Relaxed structures from a DFT study of the ligand transfer F* + CH3OH → OCH3* + HF, which hands OCH3 to a top Li atom (originally bonded to 5 F) on LiF(100)

They can include metastable forms and reference structures, such as a clean host or a free molecule. Learned potentials proposed many of the starting structures, and made any amorphous part.

A slab (CF75H4Li75O), relaxed in r2SCAN+rVV10 with the first 60 atoms held:
156
Lattice="11.5842 0 0 -5.4514 10.2214 0 0 0 25" pbc="T T F"
F 0 0 6
F 2.726 0.682 6.001
F 5.452 1.363 6.001
F 8.177 2.044 6.001
F -0.681 2.726 6
F 2.045 3.407 6.001
F 4.77 4.088 6
F 7.496 4.77 6
F -1.363 5.451 6
F 1.363 6.133 6.001
F 4.089 6.814 6
F 6.814 7.496 6
F -2.044 8.177 6
F 0.682 8.859 6
F 3.407 9.54 6
Li 7.155 0.34 6.057
Li 9.881 1.022 6.057
Li 1.022 1.703 6.057
Li 3.748 2.385 6.057
Li 6.473 3.066 6.057
Li 9.199 3.748 6.058
Li 0.341 4.429 6.057
Li 3.066 5.111 6.057
Li 5.792 5.792 6.057
Li -3.066 6.473 6.057
Li -0.341 7.155 6.058
Li 2.385 7.836 6.057
Li 5.111 8.518 6.057
Li -3.748 9.199 6.057
Li -1.022 9.881 6.058
Li 0 0 7.998
F 7.155 0.341 8.009
Li 2.725 0.681 7.998
F 9.881 1.022 8.008
Li 5.451 1.363 7.999
F 1.023 1.704 8.008
Li 8.177 2.044 7.998
F 3.748 2.385 8.009
Li -0.682 2.725 7.998
F 6.474 3.067 8.008
Li 2.044 3.407 7.998
F 9.2 3.748 8.008
Li 4.77 4.088 7.998
F 0.341 4.429 8.008
Li 7.495 4.77 7.998
F 3.067 5.111 8.009
Li -1.363 5.451 7.998
F 5.793 5.792 8.008
Li 1.363 6.133 7.998
F -3.066 6.474 8.008
Li 4.088 6.814 7.998
F -0.34 7.155 8.008
Li 6.814 7.495 7.998
F 2.385 7.837 8.009
Li -2.045 8.177 7.998
F 5.111 8.518 8.008
Li 0.681 8.858 7.998
F -3.747 9.199 8.008
Li 3.407 9.54 7.998
F -1.022 9.881 8.008
F 0.001 0 9.992
Li 7.156 0.34 9.992
F 2.726 0.682 9.993
Li 9.881 1.021 9.991
F 5.451 1.363 9.994
Li 1.023 1.703 9.992
F 8.176 2.045 9.993
Li 3.749 2.388 9.995
F -0.681 2.726 9.992
Li 6.472 3.069 9.994
F 2.045 3.407 9.994
Li 9.197 3.75 9.993
F 4.771 4.089 9.997
Li 0.341 4.429 9.992
F 7.494 4.771 9.996
Li 3.07 5.11 9.995
F -1.363 5.452 9.992
Li 5.792 5.792 10.002
F 1.364 6.131 9.993
Li -3.068 6.473 9.994
F 4.09 6.813 9.997
Li -0.341 7.155 9.992
F 6.814 7.495 9.996
Li 2.388 7.835 9.994
F -2.044 8.177 9.992
Li 5.112 8.516 9.995
F 0.682 8.859 9.992
Li -3.749 9.197 9.994
F 3.408 9.541 9.992
Li -1.023 9.88 9.991
F 7.155 0.342 11.976
Li 2.724 0.678 11.983
F 9.881 1.023 11.976
Li 5.45 1.359 11.984
F 1.022 1.703 11.977
Li 8.181 2.042 11.981
F 3.749 2.385 11.982
Li -0.681 2.725 11.983
F 6.468 3.065 11.981
Li 2.044 3.406 11.988
F 9.2 3.746 11.974
Li 4.777 4.102 12.003
F 0.34 4.429 11.976
Li 7.483 4.782 12.001
F 3.068 5.103 11.983
Li -1.363 5.452 11.984
F 5.792 5.789 12.001
Li 1.363 6.134 11.984
F -3.064 6.475 11.978
Li 4.102 6.81 12.001
F -0.342 7.154 11.976
Li 6.809 7.49 11.998
F 2.381 7.838 11.972
Li -2.044 8.178 11.986
F 5.113 8.522 11.978
Li 0.683 8.857 11.984
F -3.745 9.202 11.975
Li 3.408 9.536 11.986
F -1.021 9.88 11.977
Li -5.451 10.22 11.988
Li 7.157 0.334 13.927
Li 9.881 1.021 13.926
Li 1.014 1.704 13.928
Li 3.732 2.36 13.923
Li 6.49 3.049 13.899
Li 9.205 3.747 13.915
Li 0.337 4.428 13.927
Li 3.048 5.126 13.922
Li -3.058 6.478 13.923
Li -0.337 7.154 13.926
Li 2.389 7.837 13.926
Li 5.105 8.521 13.937
Li -3.745 9.204 13.927
Li -1.017 9.873 13.926
F -0.002 0.008 13.989
F 2.726 0.678 13.99
F 5.455 1.353 13.991
F 8.177 2.043 13.99
F -0.685 2.727 13.987
F 2.035 3.404 13.992
F 7.514 4.756 13.982
F -1.361 5.452 13.991
F 1.357 6.131 13.985
F 4.068 6.825 13.958
F 6.836 7.524 13.988
F -2.036 8.178 13.99
F 0.684 8.856 13.986
F 3.406 9.545 13.987
F 4.744 4.036 14.057
Li 5.824 5.88 14.107
H 5.186 4.68 15.813
O 5.571 5.506 16.139
H 7.414 4.604 16.529
C 6.647 5.209 17.021
H 7.089 6.16 17.314
H 6.296 4.696 17.92

A slab (CF75H4Li75O), relaxed in r2SCAN+rVV10 with the first 60 atoms held:
156
Lattice="11.5842 0 0 -5.4514 10.2214 0 0 0 25" pbc="T T F"
F 0 0 6
F 2.726 0.682 6.001
F 5.452 1.363 6.001
F 8.177 2.044 6.001
F -0.681 2.726 6
F 2.045 3.407 6.001
F 4.77 4.088 6
F 7.496 4.77 6
F -1.363 5.451 6
F 1.363 6.133 6.001
F 4.089 6.814 6
F 6.814 7.496 6
F -2.044 8.177 6
F 0.682 8.859 6
F 3.407 9.54 6
Li 7.155 0.34 6.057
Li 9.881 1.022 6.057
Li 1.022 1.703 6.057
Li 3.748 2.385 6.057
Li 6.473 3.066 6.057
Li 9.199 3.748 6.058
Li 0.341 4.429 6.057
Li 3.066 5.111 6.057
Li 5.792 5.792 6.057
Li -3.066 6.473 6.057
Li -0.341 7.155 6.058
Li 2.385 7.836 6.057
Li 5.111 8.518 6.057
Li -3.748 9.199 6.057
Li -1.022 9.881 6.058
Li 0 0 7.998
F 7.155 0.341 8.009
Li 2.725 0.681 7.998
F 9.881 1.022 8.008
Li 5.451 1.363 7.999
F 1.023 1.704 8.008
Li 8.177 2.044 7.998
F 3.748 2.385 8.009
Li -0.682 2.725 7.998
F 6.474 3.067 8.008
Li 2.044 3.407 7.998
F 9.2 3.748 8.008
Li 4.77 4.088 7.998
F 0.341 4.429 8.008
Li 7.495 4.77 7.998
F 3.067 5.111 8.009
Li -1.363 5.451 7.998
F 5.793 5.792 8.008
Li 1.363 6.133 7.998
F -3.066 6.474 8.008
Li 4.088 6.814 7.998
F -0.34 7.155 8.008
Li 6.814 7.495 7.998
F 2.385 7.837 8.009
Li -2.045 8.177 7.998
F 5.111 8.518 8.008
Li 0.681 8.858 7.998
F -3.747 9.199 8.008
Li 3.407 9.54 7.998
F -1.022 9.881 8.008
F 0.001 0 9.993
Li 7.154 0.342 9.991
F 2.725 0.68 9.993
Li 9.881 1.023 9.991
F 5.451 1.363 9.992
Li 1.023 1.704 9.991
F 8.177 2.044 9.991
Li 3.749 2.387 9.994
F -0.68 2.725 9.991
Li 6.473 3.068 9.995
F 2.045 3.407 9.993
Li 9.198 3.749 9.994
F 4.77 4.09 9.996
Li 0.341 4.43 9.992
F 7.495 4.772 9.996
Li 3.069 5.111 9.994
F -1.364 5.453 9.994
Li 5.792 5.792 10.001
F 1.363 6.133 9.993
Li -3.069 6.474 9.995
F 4.09 6.813 9.996
Li -0.341 7.155 9.992
F 6.814 7.495 9.997
Li 2.387 7.834 9.993
F -2.045 8.177 9.995
Li 5.112 8.515 9.993
F 0.681 8.859 9.992
Li -3.749 9.196 9.995
F 3.408 9.54 9.992
Li -1.023 9.881 9.992
Li 0.003 0.005 11.983
F 7.155 0.339 11.975
Li 2.727 0.683 11.985
F 9.881 1.021 11.975
Li 5.452 1.364 11.988
F 1.022 1.704 11.977
Li 8.176 2.047 11.986
F 3.745 2.381 11.976
Li -0.682 2.727 11.985
F 6.472 3.061 11.976
Li 2.045 3.407 11.987
F 9.205 3.746 11.971
Li 4.775 4.094 11.998
F 0.342 4.43 11.977
Li 7.486 4.773 11.999
F 3.063 5.109 11.98
Li -1.363 5.45 11.985
F 5.793 5.795 12
Li 1.364 6.133 11.986
F -3.068 6.482 11.986
Li 4.1 6.803 12.001
F -0.34 7.155 11.978
Li 6.809 7.482 12.003
F 2.384 7.839 11.973
Li -2.044 8.178 11.989
F 5.116 8.519 11.977
Li 0.68 8.859 11.984
F -3.75 9.199 11.984
Li 3.403 9.542 11.979
F -1.023 9.88 11.978
Li 7.156 0.341 13.926
Li 9.878 1.03 13.925
Li 1.018 1.71 13.927
Li 3.747 2.381 13.925
Li 6.482 3.062 13.933
Li 9.199 3.747 13.925
Li 0.338 4.43 13.927
Li 3.061 5.109 13.927
Li -3.052 6.457 13.927
Li -0.34 7.155 13.928
Li 2.378 7.839 13.915
Li 5.095 8.538 13.891
Li -3.734 9.218 13.927
Li -1.016 9.88 13.928
F -0.004 0.009 13.991
F 2.726 0.684 13.992
F 5.454 1.356 13.99
F 8.178 2.038 13.986
F -0.684 2.728 13.987
F 2.037 3.406 13.992
F 4.75 4.061 13.986
F 7.52 4.756 13.955
F -1.357 5.453 13.987
F 1.363 6.133 13.994
F 4.069 6.83 13.979
F -2.037 8.18 13.994
F 0.685 8.858 13.988
F 3.409 9.541 13.99
Li 5.776 5.706 14.088
F 6.83 7.542 14.059
H 6.308 6.892 15.869
O 5.971 6.023 16.128
H 4.045 6.749 16.477
C 4.836 6.178 16.972
H 4.461 5.177 17.184
H 5.102 6.659 17.917

A slab (CF75H4Li75O), relaxed in r2SCAN+rVV10 with the first 60 atoms held:
156
Lattice="11.5842 0 0 -5.4514 10.2214 0 0 0 25" pbc="T T F"
F 0 0 6
F 2.726 0.682 6.001
F 5.452 1.363 6.001
F 8.177 2.044 6.001
F -0.681 2.726 6
F 2.045 3.407 6.001
F 4.77 4.088 6
F 7.496 4.77 6
F -1.363 5.451 6
F 1.363 6.133 6.001
F 4.089 6.814 6
F 6.814 7.496 6
F -2.044 8.177 6
F 0.682 8.859 6
F 3.407 9.54 6
Li 7.155 0.34 6.057
Li 9.881 1.022 6.057
Li 1.022 1.703 6.057
Li 3.748 2.385 6.057
Li 6.473 3.066 6.057
Li 9.199 3.748 6.058
Li 0.341 4.429 6.057
Li 3.066 5.111 6.057
Li 5.792 5.792 6.057
Li -3.066 6.473 6.057
Li -0.341 7.155 6.058
Li 2.385 7.836 6.057
Li 5.111 8.518 6.057
Li -3.748 9.199 6.057
Li -1.022 9.881 6.058
Li 0 0 7.998
F 7.155 0.341 8.009
Li 2.725 0.681 7.998
F 9.881 1.022 8.008
Li 5.451 1.363 7.999
F 1.023 1.704 8.008
Li 8.177 2.044 7.998
F 3.748 2.385 8.009
Li -0.682 2.725 7.998
F 6.474 3.067 8.008
Li 2.044 3.407 7.998
F 9.2 3.748 8.008
Li 4.77 4.088 7.998
F 0.341 4.429 8.008
Li 7.495 4.77 7.998
F 3.067 5.111 8.009
Li -1.363 5.451 7.998
F 5.793 5.792 8.008
Li 1.363 6.133 7.998
F -3.066 6.474 8.008
Li 4.088 6.814 7.998
F -0.34 7.155 8.008
Li 6.814 7.495 7.998
F 2.385 7.837 8.009
Li -2.045 8.177 7.998
F 5.111 8.518 8.008
Li 0.681 8.858 7.998
F -3.747 9.199 8.008
Li 3.407 9.54 7.998
F -1.022 9.881 8.008
Li 7.157 0.34 9.995
F 2.726 0.682 9.993
Li 9.882 1.021 9.995
F 5.451 1.363 9.992
Li 1.021 1.702 9.994
F 8.178 2.045 9.993
Li 3.748 2.385 9.992
F -0.681 2.726 9.993
Li 6.474 3.066 9.992
F 2.045 3.408 9.994
Li 9.2 3.747 9.992
F 4.77 4.089 9.994
Li 0.341 4.429 9.992
F 7.495 4.77 9.993
Li 3.068 5.113 9.995
F -1.362 5.451 9.992
Li 5.791 5.794 9.993
F 1.364 6.132 9.994
Li -3.069 6.475 9.993
F 4.089 6.815 9.997
Li -0.34 7.155 9.992
F 6.812 7.497 9.997
Li 2.387 7.837 9.995
F -2.044 8.177 9.992
Li 5.111 8.518 10.002
F 0.682 8.857 9.993
Li -3.75 9.199 9.993
F 3.409 9.539 9.996
Li -1.022 9.881 9.992
F -5.452 10.22 9.997
F 7.151 0.342 11.973
Li 2.726 0.682 11.987
F 9.883 1.027 11.979
Li 5.453 1.361 11.986
F 1.026 1.707 11.976
Li 8.179 2.041 11.987
F 3.748 2.384 11.978
Li -0.681 2.724 11.989
F 6.474 3.067 11.976
Li 2.043 3.405 11.984
F 9.199 3.749 11.976
Li 4.768 4.084 11.985
F 0.341 4.43 11.978
Li 7.499 4.768 11.981
F 3.067 5.111 11.983
Li -1.362 5.45 11.984
F 5.786 5.791 11.98
Li 1.362 6.132 11.988
F -3.065 6.472 11.973
Li 4.094 6.827 12.002
F -0.341 7.155 11.977
Li 6.802 7.507 12
F 2.386 7.829 11.984
Li -2.044 8.177 11.984
F 5.11 8.514 12.001
Li 0.682 8.86 11.985
F -3.744 9.201 11.979
Li 3.419 9.536 12
F -1.022 9.88 11.976
Li 6.127 10.215 11.999
Li 7.159 0.34 13.927
Li 9.875 1.024 13.939
Li 1.024 1.707 13.926
Li 3.752 2.378 13.928
Li 6.476 3.06 13.927
Li 9.199 3.747 13.927
Li 0.334 4.43 13.929
Li 3.052 5.09 13.923
Li 5.806 5.778 13.897
Li -3.061 6.473 13.913
Li -0.343 7.155 13.927
Li 2.37 7.85 13.923
Li -3.74 9.201 13.924
Li -1.019 9.88 13.928
F 0.022 0.026 13.988
F 2.734 0.682 13.992
F 5.453 1.36 13.988
F 8.176 2.05 13.988
F -0.682 2.733 13.99
F 2.045 3.405 13.991
F 4.773 4.08 13.991
F 7.495 4.769 13.99
F -1.367 5.453 13.988
F 1.355 6.13 13.993
F 6.833 7.481 13.981
F -2.043 8.177 13.991
F 0.675 8.856 13.987
F 3.385 9.551 13.958
F 4.066 6.767 14.057
Li 5.134 8.598 14.101
H 4.532 7.41 15.861
O 4.916 8.252 16.14
H 6.768 7.367 16.529
C 6.019 8.005 17.005
H 6.472 8.971 17.223
H 5.694 7.551 17.946

A slab (CF74H3Li75O), relaxed in r2SCAN+rVV10 with the first 60 atoms held:
154
Lattice="11.5842 0 0 -5.4514 10.2214 0 0 0 25" pbc="T T F"
F 0 0 6
F 2.726 0.682 6.001
F 5.452 1.363 6.001
F 8.177 2.044 6.001
F -0.681 2.726 6
F 2.045 3.407 6.001
F 4.77 4.088 6
F 7.496 4.77 6
F -1.363 5.451 6
F 1.363 6.133 6.001
F 4.089 6.814 6
F 6.814 7.496 6
F -2.044 8.177 6
F 0.682 8.859 6
F 3.407 9.54 6
Li 7.155 0.34 6.057
Li 9.881 1.022 6.057
Li 1.022 1.703 6.057
Li 3.748 2.385 6.057
Li 6.473 3.066 6.057
Li 9.199 3.748 6.058
Li 0.341 4.429 6.057
Li 3.066 5.111 6.057
Li 5.792 5.792 6.057
Li -3.066 6.473 6.057
Li -0.341 7.155 6.058
Li 2.385 7.836 6.057
Li 5.111 8.518 6.057
Li -3.748 9.199 6.057
Li -1.022 9.881 6.058
Li 0 0 7.998
F 7.155 0.341 8.009
Li 2.725 0.681 7.998
F 9.881 1.022 8.008
Li 5.451 1.363 7.999
F 1.023 1.704 8.008
Li 8.177 2.044 7.998
F 3.748 2.385 8.009
Li -0.682 2.725 7.998
F 6.474 3.067 8.008
Li 2.044 3.407 7.998
F 9.2 3.748 8.008
Li 4.77 4.088 7.998
F 0.341 4.429 8.008
Li 7.495 4.77 7.998
F 3.067 5.111 8.009
Li -1.363 5.451 7.998
F 5.793 5.792 8.008
Li 1.363 6.133 7.998
F -3.066 6.474 8.008
Li 4.088 6.814 7.998
F -0.34 7.155 8.008
Li 6.814 7.495 7.998
F 2.385 7.837 8.009
Li -2.045 8.177 7.998
F 5.111 8.518 8.008
Li 0.681 8.858 7.998
F -3.747 9.199 8.008
Li 3.407 9.54 7.998
F -1.022 9.881 8.008
Li 7.155 0.341 9.992
F 2.725 0.68 9.995
Li 9.881 1.022 9.993
F 5.451 1.363 9.991
Li 1.022 1.703 9.993
F 8.177 2.044 9.992
Li 3.749 2.385 9.992
F -0.682 2.726 9.992
Li 6.473 3.066 9.993
F 2.045 3.407 9.992
Li 9.199 3.748 9.992
F 4.77 4.091 9.994
Li 0.341 4.43 9.993
F 7.496 4.771 9.996
Li 3.066 5.111 9.993
F -1.365 5.453 9.993
Li 5.794 5.793 9.995
F 1.363 6.132 9.991
Li -3.068 6.475 9.996
F 4.091 6.813 9.995
Li -0.341 7.155 9.992
F 6.816 7.495 9.999
Li 2.386 7.836 9.993
F -2.047 8.177 9.996
Li 5.113 8.517 9.995
F 0.681 8.859 9.992
Li -3.748 9.198 9.996
F 3.41 9.538 9.994
Li -1.022 9.881 9.993
F -5.45 10.219 9.996
Li 0 0.006 11.994
F 7.156 0.341 11.973
Li 2.728 0.685 11.988
F 9.88 1.023 11.975
Li 5.453 1.362 11.988
F 1.024 1.706 11.974
Li 8.178 2.042 11.986
F 3.748 2.385 11.976
Li -0.681 2.727 11.988
F 6.472 3.064 11.974
Li 2.043 3.408 11.987
F 9.2 3.749 11.974
Li 4.768 4.085 11.988
F 0.34 4.429 11.974
Li 7.497 4.764 11.996
F 3.065 5.108 11.974
Li -1.36 5.45 11.99
F 5.797 5.799 11.988
Li 1.362 6.132 11.987
F -3.075 6.479 11.991
Li 4.083 6.811 11.993
F -0.34 7.154 11.974
Li 6.813 7.497 12.005
F 2.385 7.836 11.972
Li -2.038 8.179 11.994
F 5.12 8.512 11.985
Li 0.684 8.859 11.986
F -3.752 9.192 11.988
Li 3.407 9.54 11.987
F -1.021 9.883 11.975
Li 7.162 0.336 13.928
Li 9.883 1.026 13.929
Li 1.02 1.711 13.929
Li 3.748 2.387 13.93
Li 6.478 3.058 13.928
Li 9.199 3.741 13.928
Li 0.337 4.431 13.928
Li 3.06 5.11 13.929
Li 5.784 5.775 13.921
Li -3.044 6.462 13.921
Li -0.334 7.159 13.929
Li 2.384 7.832 13.927
Li 5.102 8.524 13.918
Li -3.737 9.215 13.92
Li -1.014 9.882 13.928
F -0.006 0.034 13.984
F 2.73 0.685 13.987
F 5.454 1.362 13.987
F 8.181 2.033 13.986
F -0.683 2.737 13.986
F 2.043 3.409 13.987
F 4.77 4.083 13.988
F 7.503 4.737 13.987
F -1.363 5.451 13.988
F 1.352 6.13 13.985
F 4.055 6.803 13.983
F -2.01 8.186 13.987
F 0.693 8.861 13.985
F 3.41 9.538 13.984
O 6.815 7.495 14.22
C 6.749 7.534 15.625
H 5.857 8.063 16.006
H 6.718 6.526 16.074
H -3.966 8.043 16.075

A slab (CF75H4Li75O), relaxed in r2SCAN+rVV10 with the first 60 atoms held:
156
Lattice="11.5842 0 0 -5.4514 10.2214 0 0 0 25" pbc="T T F"
F 0 0 6
F 2.726 0.682 6.001
F 5.452 1.363 6.001
F 8.177 2.044 6.001
F -0.681 2.726 6
F 2.045 3.407 6.001
F 4.77 4.088 6
F 7.496 4.77 6
F -1.363 5.451 6
F 1.363 6.133 6.001
F 4.089 6.814 6
F 6.814 7.496 6
F -2.044 8.177 6
F 0.682 8.859 6
F 3.407 9.54 6
Li 7.155 0.34 6.057
Li 9.881 1.022 6.057
Li 1.022 1.703 6.057
Li 3.748 2.385 6.057
Li 6.473 3.066 6.057
Li 9.199 3.748 6.058
Li 0.341 4.429 6.057
Li 3.066 5.111 6.057
Li 5.792 5.792 6.057
Li -3.066 6.473 6.057
Li -0.341 7.155 6.058
Li 2.385 7.836 6.057
Li 5.111 8.518 6.057
Li -3.748 9.199 6.057
Li -1.022 9.881 6.058
Li 0 0 7.998
F 7.155 0.341 8.009
Li 2.725 0.681 7.998
F 9.881 1.022 8.008
Li 5.451 1.363 7.999
F 1.023 1.704 8.008
Li 8.177 2.044 7.998
F 3.748 2.385 8.009
Li -0.682 2.725 7.998
F 6.474 3.067 8.008
Li 2.044 3.407 7.998
F 9.2 3.748 8.008
Li 4.77 4.088 7.998
F 0.341 4.429 8.008
Li 7.495 4.77 7.998
F 3.067 5.111 8.009
Li -1.363 5.451 7.998
F 5.793 5.792 8.008
Li 1.363 6.133 7.998
F -3.066 6.474 8.008
Li 4.088 6.814 7.998
F -0.34 7.155 8.008
Li 6.814 7.495 7.998
F 2.385 7.837 8.009
Li -2.045 8.177 7.998
F 5.111 8.518 8.008
Li 0.681 8.858 7.998
F -3.747 9.199 8.008
Li 3.407 9.54 7.998
F -1.022 9.881 8.008
F 0.001 0 9.992
Li 7.154 0.343 9.994
F 2.727 0.681 9.994
Li 9.878 1.024 9.993
F 5.452 1.363 9.997
Li 1.023 1.703 9.992
F 8.175 2.045 9.996
Li 3.751 2.385 9.995
F -0.681 2.726 9.992
Li 6.474 3.066 10.002
F 2.045 3.406 9.993
Li 9.198 3.748 9.994
F 4.772 4.087 9.997
Li 0.341 4.429 9.992
F 7.495 4.769 9.996
Li 3.07 5.109 9.994
F -1.363 5.452 9.992
Li 5.793 5.79 9.995
F 1.362 6.133 9.992
Li -3.067 6.472 9.994
F 4.089 6.815 9.993
Li -0.341 7.155 9.991
F 6.815 7.496 9.993
Li 2.385 7.835 9.992
F -2.043 8.178 9.994
Li 5.112 8.517 9.992
F 0.682 8.859 9.994
Li -3.748 9.198 9.992
F 3.406 9.541 9.993
Li -1.021 9.883 9.995
Li 0.001 0.001 11.984
F 7.15 0.34 11.981
Li 2.725 0.68 11.988
F 9.882 1.021 11.973
Li 5.458 1.378 12.002
F 1.022 1.703 11.976
Li 8.165 2.056 12
F 3.75 2.377 11.983
Li -0.682 2.725 11.984
F 6.474 3.063 11.999
Li 2.046 3.409 11.985
F 9.202 3.75 11.978
Li 4.784 4.083 12
F 0.341 4.429 11.975
Li 7.49 4.764 11.998
F 3.062 5.113 11.972
Li -1.363 5.452 11.986
F 5.795 5.797 11.978
Li 1.365 6.13 11.985
F -3.064 6.477 11.976
Li 4.09 6.812 11.986
F -0.34 7.155 11.977
Li 6.814 7.494 11.987
F 2.385 7.838 11.976
Li -2.046 8.175 11.984
F 5.11 8.519 11.976
Li 0.679 8.855 11.985
F -3.747 9.2 11.978
Li 3.411 9.539 11.982
F -1.021 9.88 11.982
Li 7.169 0.328 13.899
Li 9.887 1.021 13.915
Li 1.02 1.704 13.926
Li 3.733 2.4 13.924
Li 9.208 3.751 13.922
Li 0.344 4.429 13.925
Li 3.07 5.111 13.926
Li 5.786 5.794 13.937
Li -3.067 6.479 13.926
Li -0.336 7.147 13.926
Li 2.387 7.831 13.926
Li 5.11 8.517 13.926
Li -3.754 9.2 13.928
Li -1.036 9.86 13.923
F 11.58 0.002 13.989
F 2.717 0.679 13.993
F 8.199 2.03 13.98
F -0.679 2.726 13.991
F 2.038 3.405 13.986
F 4.748 4.101 13.957
F 7.517 4.797 13.989
F -1.353 5.453 13.991
F 1.366 6.131 13.987
F 4.087 6.821 13.987
F 6.812 7.504 13.99
F -2.045 8.175 13.992
F 0.685 8.85 13.992
F 3.406 9.54 13.992
F 5.428 1.313 14.055
Li 6.499 3.148 14.105
H 5.903 1.962 15.877
O 6.289 2.809 16.134
H 8.14 1.918 16.516
C 7.407 2.581 16.985
H 7.875 3.549 17.158
H 7.097 2.165 17.948

A slab (CF75H4Li75O), relaxed in r2SCAN+rVV10 with the first 60 atoms held:
156
Lattice="11.5842 0 0 -5.4514 10.2214 0 0 0 25" pbc="T T F"
F 0 0 6
F 2.726 0.682 6.001
F 5.452 1.363 6.001
F 8.177 2.044 6.001
F -0.681 2.726 6
F 2.045 3.407 6.001
F 4.77 4.088 6
F 7.496 4.77 6
F -1.363 5.451 6
F 1.363 6.133 6.001
F 4.089 6.814 6
F 6.814 7.496 6
F -2.044 8.177 6
F 0.682 8.859 6
F 3.407 9.54 6
Li 7.155 0.34 6.057
Li 9.881 1.022 6.057
Li 1.022 1.703 6.057
Li 3.748 2.385 6.057
Li 6.473 3.066 6.057
Li 9.199 3.748 6.058
Li 0.341 4.429 6.057
Li 3.066 5.111 6.057
Li 5.792 5.792 6.057
Li -3.066 6.473 6.057
Li -0.341 7.155 6.058
Li 2.385 7.836 6.057
Li 5.111 8.518 6.057
Li -3.748 9.199 6.057
Li -1.022 9.881 6.058
Li 0 0 7.998
F 7.155 0.341 8.009
Li 2.725 0.681 7.998
F 9.881 1.022 8.008
Li 5.451 1.363 7.999
F 1.023 1.704 8.008
Li 8.177 2.044 7.998
F 3.748 2.385 8.009
Li -0.682 2.725 7.998
F 6.474 3.067 8.008
Li 2.044 3.407 7.998
F 9.2 3.748 8.008
Li 4.77 4.088 7.998
F 0.341 4.429 8.008
Li 7.495 4.77 7.998
F 3.067 5.111 8.009
Li -1.363 5.451 7.998
F 5.793 5.792 8.008
Li 1.363 6.133 7.998
F -3.066 6.474 8.008
Li 4.088 6.814 7.998
F -0.34 7.155 8.008
Li 6.814 7.495 7.998
F 2.385 7.837 8.009
Li -2.045 8.177 7.998
F 5.111 8.518 8.008
Li 0.681 8.858 7.998
F -3.747 9.199 8.008
Li 3.407 9.54 7.998
F -1.022 9.881 8.008
F 0 0 9.992
Li 7.154 0.343 9.993
F 2.726 0.681 9.994
Li 9.878 1.024 9.994
F 5.452 1.364 9.997
Li 1.023 1.703 9.991
F 8.175 2.045 9.996
Li 3.75 2.385 9.994
F -0.681 2.726 9.992
Li 6.473 3.067 10.002
F 2.045 3.406 9.993
Li 9.197 3.748 9.994
F 4.772 4.087 9.996
Li 0.341 4.43 9.991
F 7.495 4.769 9.996
Li 3.069 5.11 9.994
F -1.363 5.452 9.992
Li 5.793 5.79 9.995
F 1.362 6.133 9.991
Li -3.068 6.472 9.994
F 4.089 6.815 9.992
Li -0.341 7.155 9.991
F 6.815 7.496 9.992
Li 2.385 7.836 9.992
F -2.043 8.178 9.993
Li 5.112 8.517 9.991
F 0.681 8.859 9.993
Li -3.748 9.199 9.992
F 3.406 9.54 9.993
Li -1.021 9.883 9.995
Li 0 0 11.984
F 7.149 0.34 11.981
Li 2.724 0.68 11.987
F 9.881 1.021 11.974
Li 5.457 1.377 12.002
F 1.021 1.703 11.976
Li 8.165 2.055 12.001
F 3.75 2.377 11.984
Li -0.682 2.726 11.984
F 6.473 3.063 12
Li 2.044 3.409 11.984
F 9.202 3.75 11.978
Li 4.783 4.084 12.001
F 0.34 4.429 11.975
Li 7.49 4.764 11.998
F 3.063 5.112 11.972
Li -1.363 5.452 11.985
F 5.795 5.796 11.978
Li 1.365 6.131 11.985
F -3.063 6.477 11.976
Li 4.09 6.811 11.987
F -0.34 7.155 11.977
Li 6.814 7.494 11.988
F 2.385 7.838 11.976
Li -2.046 8.175 11.983
F 5.11 8.519 11.976
Li 0.679 8.855 11.984
F -3.748 9.199 11.977
Li 3.411 9.538 11.981
F -1.021 9.881 11.982
Li 7.171 0.325 13.899
Li 9.886 1.023 13.916
Li 1.019 1.703 13.926
Li 3.73 2.401 13.921
Li 9.208 3.752 13.921
Li 0.344 4.429 13.926
Li 3.07 5.111 13.926
Li 5.787 5.794 13.937
Li -3.065 6.478 13.927
Li -0.336 7.148 13.926
Li 2.387 7.829 13.926
Li 5.11 8.517 13.927
Li -3.756 9.2 13.927
Li -1.039 9.857 13.922
F 11.58 0.002 13.987
F 2.717 0.679 13.992
F 8.195 2.031 13.98
F -0.68 2.726 13.989
F 2.039 3.405 13.986
F 4.75 4.099 13.959
F 7.517 4.797 13.988
F -1.354 5.452 13.99
F 1.366 6.131 13.986
F 4.088 6.82 13.987
F 6.813 7.503 13.989
F -2.045 8.175 13.99
F 0.685 8.851 13.992
F 3.406 9.539 13.991
F 5.426 1.312 14.056
Li 6.505 3.149 14.101
H 5.862 1.963 15.825
O 6.266 2.786 16.135
H 8.086 1.835 16.519
C 7.348 2.48 17.005
H 7.827 3.425 17.259
H 6.999 2.007 17.927
